First-principles data

Q: What does HISS + transition-state theory with r2SCAN prefactors give for missing oxygen atom in amorphous In-Ga-Zn oxide with In, Ga and Zn in the atomic ratio 1:1:2 (mean over sites) (remark: a learned potential made the glass; not checked against measurements; leaves out hops that are too fast for the theory, which lowers the mean)?
A: The common logarithm of the vacancy jump frequency in s⁻¹ over the lowest barrier, charge state +2, at 400 °C is 7.6.

Task: estimate the ωB97M-V/SMD//B3LYP-D4 result for aqueous-phase Hf–O bond scission by HF + H3O⁺ in the HfO2 model cluster Hf(OH)3-OHf(OH)3 (3 further explicit waters, etchant at 1 mol/L, its parts already together, a path on which the metal first binds the new group) (remark: this method missed its lab check; the metal has fewer neighbors than in many solids, so may react far more easily than its film; the metal may hold too few waters; ωB97M-V's barriers on metals are below measured ones; forms with a further bridge, which can be much lower, were left out).
Answer: gas-phase ΔE_el part of the activation Gibbs energy at 25 °C 65.1 kJ/mol, solvation contribution to the Gibbs free energy of activation (implicit solvent, 25 °C) -12.1 kJ/mol, ΔZPE term of the free-energy barrier ΔG‡ at 25 °C -2.9 kJ/mol, thermal enthalpy contribution to ΔG‡ at 25 °C -0.9 kJ/mol and contribution of the entropy of activation to ΔG‡ at 25 °C (−TΔS‡) 2.4 kJ/mol

Task: estimate the LAK on r2SCAN geometries result for a Ga atom (bonded to 4 O; 3.53 Å from the defect) at an O vacancy with two H 4.0 and 5.8 Å away (charge +2; as one H on metal and a hydroxyl; the missing O was bonded to 3 Ga; the metals nearest to the vacant site are Ga at 2.1 Å, Ga at 2.2 Å, Ga at 2.6 Å, Ga at 2.8 Å and Ga at 3.0 Å) in amorphous indium gallium oxide with an atomic In:Ga ratio of 1:5 (remark: such values missed their lab check; a learned potential made the glass; includes a lasting rearrangement of the glass; the sign means little, as η is near 1).
Answer: ⁷¹Ga quadrupole coupling C_Q (eQV_zz/h) 20.1 MHz

Task: estimate the PBE0-D3(BJ)/SMD//B3LYP-D4 result for the aqueous cleavage of the Zn-O bond of Zn(OH)(H2O)2-OZn(OH)(H2O)2 (a cluster model of an oxide of In, Ga, Zn or Sn, such as IGZO or ITO) by oxalic acid (3 further explicit waters, etchant at 1 mol/L, a path on which the metal first binds the new group) (remark: this method missed its lab check; includes the metal's uptake of water; the metal may hold too few waters; forms with a further bridge, which can be much lower, were left out).
Answer: Gibbs free energy of the reactant complex relative to the separated reactants at 25 °C -76.3 kJ/mol and relative free energy ΔG of IM1 at 25 °C (bond still intact, new ligand other than water at the metal centre, separated reactants taken as zero) -78.9 kJ/mol

Q: What does r2SCAN ΔSCF on r2SCAN+rVV10 geometries give for an N atom (in F2HN, which has no bond to the surface; bonded to H and 2 F; donating an H bond to N) of reacted NF3 (split into F2HN (with H from the slab, with no bond to the surface) and F (on Ti)) on fully NH-covered TiN(111), with NH on the N sites that continue the bulk lattice (coverage 1.08 per nm²) (remark: its lab check passed, but had no case like this; an idealized termination; other products may be lower; a charge-transfer final state, so the main line may lie higher)?
A: The N 1s binding energy (referenced to the Fermi level, calibrated to one measured line) is 402.53 eV, the nitrogen 1s core-electron binding energy shift (ΔCEBE) from the same level in the substrate is 5.31 eV and the final-state relaxation term in BE(N 1s) − BE(substrate N 1s) is 1.08 eV.

Q: What does rev-vdW-DF2 give for subsurface interstitial F under the Ni-terminated δ-Ni2Si(100) surface (axes b < a < c, the most weakly bound atom of an adsorbed layer of 5.7 F atoms/nm² (3 per cell), with the others left on the surface, most stable site 2.15 to 4.3 Å deep) (remark: metastable, as a structure with a displaced host atom lies over 1 eV lower)?
A: The largest atomic displacement in the host lattice caused by all the cell's fluorine atoms together is 1.16 Å and the substrate distortion energy E_dist per cell from all fluorine atoms combined is 2.66 eV.

Task: estimate the r2SCAN meta-GGA result for Bi_i diffusion in WN (Pm-3m, no. 221) (remark: not checked against measurements).
Answer: relative energy of the true interstitial configuration, referenced to the most stable configuration with the atom on a host site 2.34 eV

Task: estimate the r2SCAN meta-GGA result for an O atom (bonded to 1 Ga and 2 Zn; 3.42 Å from the defect) at an O vacancy (charge +2; the missing O was bonded to 1 In, 1 Ga and 2 Zn; nearest metals Zn at 2.1 Å, Zn at 2.3 Å, Ga at 2.3 Å, In at 2.6 Å and Ga at 2.9 Å) in amorphous oxide with a metal composition of In:Ga:Zn = 1:1:4 (remark: not checked against measurements; a learned potential made the glass; without the cell's charged background, about 0.2 eV higher per unit of positive charge; with the core hole its sign may differ).
Answer: initial-state contribution to the O 1s binding energy shift from the average over O atoms in the defect-free film 0.23 eV and initial-state O 1s core-level binding energy shift relative to the same atom in the defect-free structure 0.12 eV

Q: What does HSE06 ΔSCF on r2SCAN+rVV10 geometries give for a Cl atom (in Cl3Hf; bonded to Hf) of reacted HfCl4 (split into Cl3Hf (on O and Y) and Cl (on Y)) on clean bixbyite Y2O3(111) surface (coverage 0.52 per nm²) (remark: its lab check passed, but had no case like this; other products may be lower)?
A: The Cl 2p3/2 core-level binding energy (CLBE, from the surface's pre-adsorption vacuum level, aligned to one measured peak) is 202.60 eV.

Task: estimate the r2SCAN meta-GGA result for polar orthorhombic (Pca21) HfO2 with Si on 6.25% of the cation sites and Sn on 6.25% of the cation sites (stress-free, one quasi-random Hf28Si2Sn2O64 cell, uniform polarization reversal through the tetragonal structure) (remark: the same calculation in r2SCAN+rVV10 missed its lab check; the polar phase is strongly distorted; the tetragonal structure is distorted; real films switch at far lower fields).
Answer: theoretical intrinsic coercivity from the steepest slope of the polarization-reversal path, forward 28.7 MV/cm and intrinsic E_c from the steepest slope of the path (backward) 15.2 MV/cm

Q: What does HSE06 hybrid DFT give for interstitial H near the interface of nitrided SiO2 on Si0.75Ge0.25(110) strained to Si (9.5 Å into the Si0.75Ge0.25 from interface 1, bonded to 2 Si at charge +1, bonded to 1 Si at charge -1) (remark: one site in one model; a metastable level; this method missed its lab check)?
A: The 0/-1 trap level above the valence band edge of amorphous SiO2 is 4.04 eV and the E_C − E_t (0/-1, a-SiO2) is 3.43 eV.

Task: estimate the r2SCAN meta-GGA result for Al on Ti's site next to interstitial H in rutile TiO2 (P42/mnm) (charge 0).
Answer: partial charge q from Bader analysis of one O atom 2.7 Å away from the defect center, the higher in signed value of 2 types there -1.19 e, Bader charge on a single O atom at 2.8 Å from the defect centre -1.18 e, average Bader charge of 2 Ti atoms 2.9 Å from the defect center 2.31 e, Bader charge on a single O atom at 2.9 Å from the defect centre -1.28 e, Bader charge on a single O atom at 3.0 Å from the defect centre -1.19 e and Bader charge on a single O atom at 3.5 Å from the defect centre -1.18 e

Q: What does r2SCAN meta-GGA give for Ni_i in amorphous Ta2O5 (charge +2, mean over cells) (remark: a learned potential made the glass)?
A: The atoms-in-molecules charge of Ni at the migration TS is 1.28 e, the total spin magnetic moment at the top of the migration barrier is 2 μ_B, the minimum Ni–neighbour separation at the saddle point of the migration path is 1.89 Å and the strain energy of the glass at the transition state of migration is 2.09 eV.

Task: estimate the r2SCAN meta-GGA result for RuSi (Pm-3m, no. 221) (in uniaxial strain normal to (100), lateral lattice held) (remark: run without spin, though a magnetic state lies lower at the highest stress).
Answer: lowest vibrational frequency of a small supercell strained 6% in tension (rigid translations removed, imaginary shown as negative) 2.59 THz and lowest vibrational frequency of a small supercell strained 9% in tension (rigid translations removed, imaginary shown as negative) 0.63 THz

Q: What does harmonic transition-state theory on rev-vdW-DF2 give for the reaction HfCpCl3* + H* → HfCl3* + CpH* on Hf/N-terminated HfN(100) (remark: this method missed its lab check on barriers; the saddle is only one stage's, and another may be higher; DFT didn't follow the whole path)?
A: The log10(k_f/s⁻¹) at 200 °C, per site at unit coverages is -2.7, the log10(k_f/s⁻¹) at 300 °C, per site at unit coverages is 0.0, the log10(k_f/s⁻¹) at 400 °C, per site at unit coverages is 2.0 and the log10 of the reverse rate constant in s⁻¹ at 300 °C, per site at unit coverages is 10.1.

Task: estimate the r2SCAN meta-GGA result for P migration by the interstitial mechanism in ZrSi2 (Cmcm) (at rest P takes a site of Si and pushes that atom out, at the highest saddle for diffusion within the (010) plane, P next to 4 Si and 4 Zr, host Si displaced off the lattice sites).
Answer: minimum P-Si distance 2.57 Å, minimum P-Zr distance 2.77 Å and d(P–V_Si) with the vacancy at the nearest ideal Si site 0.03 Å

Q: What does r2SCAN+rVV10//rev-vdW-DF2 give for the reaction Ru(cymene)(chd)* → Ru(chd)* + cymene* on Ru(0001) precovered with 5.0 O per nm² (1.59 nm² cell, chd: 1,3-cyclohexadiene, cymene: p-cymene) (remark: the same calculation in rev-vdW-DF2 missed its lab check on clean surfaces' barriers; any barrier to entering the layer is left out; DFT didn't follow the whole path)?
A: The transition-state level on the energy profile, with the gas-phase reactant as zero is -1.05 eV.

Task: estimate the HSE06 ΔSCF on r2SCAN+rVV10 geometries result for a Cl atom (bonded to Si; Cl-Si 2.04 Å; one of 2 alike) of intact adsorbed Si2Cl6 on bare (-111) surface of monoclinic ZrO2 (coverage 0.75 per nm²) (remark: its lab check passed, but had no case like this; at best metastable, as a reacted form is lower).
Answer: Cl 2p3/2 core-level binding energy (CLBE, from the surface's pre-adsorption vacuum level, aligned to one measured peak) 204.83 eV

Q: What does DFT (PBEsol) give for Y,Cl-codoped t-ZrO2 (P42/nmc) with 3.12% Y on the cation sublattice and 1.56% Cl on the anion sublattice (stress-free, one quasi-random Zr31YO63Cl cell) (remark: the same calculation in r2SCAN+rVV10 missed its lab check)?
A: The energy difference from the polar Pca2_1 phase, E − E(Pca2_1) is 34.7 meV per formula unit.

Q: What does r2SCAN meta-GGA give for W replacing Ru at the Σ7 (321) symmetric tilt boundary about [-111] in CsCl-type RuAl (substituting for Ru 1.4 Å from the boundary plane, one solute atom per 1.00 nm²) (remark: not checked against measurements)?
A: The E_seg relative to a substitutional site in bulk RuAl (negative if bound) is -0.56 eV.

Task: estimate the CCSD(T)//ωB97X-D3(BJ) result for the gas-phase ion-pair formation e⁻ + PPhCl2 → PCl2⁻ + Ph⁺ + e⁻ (remark: not checked against measurements).
Answer: 0 K thermochemical threshold energy 10.06 eV

Task: estimate the HISS result for C on Si's site in beta-Si3N4 (P63/m) (net spin 1 μB at charge -3 and 0 μB at charge -4) (remark: one charge is never the lowest (negative U); it has rearranged away from the named sites; the same atoms are lower as another defect; an unsure charge correction; the carrier changes its orbital on the way; such barriers missed their lab check, and real ones can be far lower).
Answer: classical activation energy for electron capture at charge -3, from the CC diagram 0.64 eV, Marcus barrier for electron capture in charge state -3 0.25 eV and Marcus hole-capture barrier, q = -4 1.69 eV

Task: estimate the PBEsol on rescaled r2SCAN geometries result for a freestanding 1.1-nm-thick (0001)-oriented thin film of NbSi2 (P6222, no. 180) (5 atomic layers, 300 K, current along [11-20]) (remark: not checked against measurements).
Answer: width-normalized ballistic conductance 8.18 G₀/nm, area-normalized ballistic conductance 0.579 ×10¹⁵ S/m², ballistic conductance per unit area relative to bulk 1.61 and fraction of bulk conductivity at the same constant scattering time 1.10

Q: What does HSE06 hybrid DFT give for interstitial H in rhombohedral LaAlO3 (R-3c) (net spin 1 μB at charge 0 and 0 μB at charge -1) (remark: one charge is never the lowest (negative U))?
A: The ΔQ (0/-1) is 2.28 amu^½ Å and the largest atomic displacement between the 0 and -1 charge states is 0.74 Å.

Task: estimate the G0W0@ωB97X-D3(BJ)//ωB97X-D3(BJ) result for gaseous Ge(dmamp) (name: (1-dimethylamino-2-methyl-2-propoxo)germanium) (remark: not checked against measurements).
Answer: binding energy of occupied level 1, counted from the highest, with levels of like energy grouped 5.5 eV, binding energy of occupied level 2, counted from the highest, with levels of like energy grouped 8.9 eV, binding energy of occupied level 3, counted from the highest, with levels of like energy grouped 9.3 eV, binding energy of occupied level 4, counted from the highest, with levels of like energy grouped 9.5 eV, binding energy of occupied level 5, counted from the highest, with levels of like energy grouped 9.8 eV and binding energy of occupied level 6, counted from the highest, with levels of like energy grouped 10.3 eV

Task: estimate the transition-state theory on RPBE with r2SCAN+rVV10's prefactor result for a Ti adatom on Rh(100) (remark: the same calculation in r2SCAN+rVV10 missed its lab check on barriers).
Answer: hop frequency per pathway in the easiest direction at 25 °C 11 s⁻¹, hop frequency per pathway in the easiest direction at 100 °C 2100 s⁻¹, hop frequency per pathway in the easiest direction at 250 °C 820000 s⁻¹ and hop frequency per pathway in the easiest direction at 400 °C 2.3e+07 s⁻¹

Q: What does HISS give for oxygen interstitial near the heterointerface of an amorphous HfO2 film on amorphous Al2O3 (5.1 Å into the amorphous Al2O3 from interface 2, bonded to 2 O at charge +2, bonded to 3 Al at charge -2, Fermi level at the VBM of amorphous HfO2, against O2 molecules) (remark: one site in one model; the defect moves or rebonds away from this site; not checked against measurements)?
A: The E^f (q = 0) is 1.07 eV and the E^f (q = -1) is 3.66 eV.

Task: estimate the r2SCAN meta-GGA result for the magnesium-niobium pair (MgTi–NbTi) in antiferrodistortive SrTiO3 (charge -1) (remark: such values missed their lab check).
Answer: initial-state O 1s core-level shift ΔE_B with respect to the perfect crystal for the atom at 0.2 Å from the defect centre -0.04 eV, initial-state ΔE_B(O 1s), defective minus perfect crystal, for a single atom 2.7 Å from the defect centre (lower signed value of 2 site types there) -0.31 eV, initial-state O 1s core-level shift (CLS, binding-energy scale) from pristine bulk for one atom in the shell 2.7 Å from the defect center, higher in value of the shell's 2 site classes 0.19 eV, mean O 1s BE shift vs. defect-free bulk in the initial-state approximation (2 atoms 2.8 Å from the defect centre, lower-valued of 2 groups at this distance) -0.34 eV, mean O 1s BE shift vs. defect-free bulk in the initial-state approximation (2 atoms 2.8 Å from the defect centre, higher-valued of 2 groups at this distance) 0.23 eV and initial-state ΔE_B(O 1s), defective minus perfect crystal, for a single atom 2.9 Å from the defect centre (lower signed value of 2 site types there) -0.36 eV

Task: estimate the HSE06 hybrid DFT result for an N atom (bonded to 4 Ga at 1.94 to 1.96 Å; 3.2 Å from the defect's centre; 4.2 Å into the GaN from the interface at the Ga face (0001) of GaN) at an N vacancy (charge 0; spin moment 1 μB; 4.2 Å into the GaN from the interface at the Ga face (0001) of GaN) in a stack of commensurately strained Al0.25Ga0.75N on (0001) GaN (remark: one small model of the interface; the alloy is an ordered stand-in).
Answer: q_N (IAO, ground state) -0.85 e

Q: What does HSE06 on r2SCAN geometries give for a Ga atom (bonded to 4 O; to 5 O without the defect; 2.38 Å from the defect) at an O vacancy (charge +2; the missing O was bonded to 4 Ga; nearest metals Ga at 2.0 Å, Ga at 2.1 Å, Ga at 2.3 Å, Ga at 2.4 Å and Ga at 3.6 Å) in amorphous gallium zinc oxide with an atomic Ga:Zn ratio of 5:1 (remark: such values missed their lab check; a learned potential made the glass)?
A: The ⁷¹Ga quadrupole coupling C_Q (eQV_zz/h) is 26.2 MHz.

Task: estimate the r2SCAN + one-dimensional multiphonon theory with HSE06 coupling result for the titanium-hydrogen pair (Ti_Hf–H_i) in m-HfO2 (net spin 0 μB at charge -1 and 1 μB at charge -2, in a metastable form at charge -1) (remark: one charge is never the lowest (negative U); the pair isn't bound at some charges; from an extrapolated curve; depends on where the coupling is taken; such values missed their lab check badly, and real capture can be far faster).
Answer: direct NMP electron capture cross section, 300 K, charge state -1 2e-17 cm²

Task: estimate the DLPNO-CCSD(T)/CBS//B3LYP-D4 plus ωB97M-V/SMD solvation result for the Si(SiH3)3–Cl + HF reaction in water (Si–Cl cleavage, cluster model of Si following a halogen etch) (1 further explicit water, etchant at 1 mol/L, associative path) (remark: this method missed its lab check; in ωB97M-V/SMD it lies below a neighboring minimum, so is no barrier from that side).
Answer: Gibbs free energy of the first transition state (Si-F bond formation and H transfer) relative to the separated reactants at 25 °C 57.4 kJ/mol